According to r2SCAN, LaNaSe₂ (R-3m, No. 166) has a mean clamped-ion dielectric constant of 5.302, a polarization-averaged long-wavelength refractive index of 2.303 and an optical anisotropy Δn (n_e − n_o) of -0.265.
According to PBEsol, AgBS2 (Cc) (at 4 GPa) (remark: doubtful) has a mean clamped-ion dielectric constant of 8.327 and a polarization-averaged long-wavelength refractive index of 2.886.
According to r2SCAN, Ag2ZnSiS4 (I-4) has a mean clamped-ion dielectric constant of 5.882, a polarization-averaged long-wavelength refractive index of 2.425 and an optical anisotropy Δn (n_e − n_o) of -0.075.
At the PBEsol level, Ba₄Po₃Te (Pm-3m, No. 221) shows a mean clamped-ion dielectric constant of 6.913, a polarization-averaged long-wavelength refractive index of 2.629 and an optical anisotropy Δn (n_e − n_o) of 0.000.
According to LDA, CdCaAsH (P6₃mc, No. 186) (uniaxial strain ε = +1.5% along [11-20]) (remark: doubtful) has a mean clamped-ion dielectric constant of 9.935 and a polarization-averaged long-wavelength refractive index of 3.152.
At the r2SCAN+D3(BJ)-ATM level, Na2LiVS2Se2 (P2) shows a mean clamped-ion dielectric constant of 2.755 and a polarization-averaged long-wavelength refractive index of 1.660.
At the PBEsol level, PbCd2STe2 (P3m1) (remark: doubtful) shows a mean clamped-ion dielectric constant of 9.212 and a polarization-averaged long-wavelength refractive index of 3.035.
At the PBEsol level, K₂CsOCl (P4/mbm, No. 127) (remark: doubtful) shows a mean clamped-ion dielectric constant of 3.038 and a polarization-averaged long-wavelength refractive index of 1.743.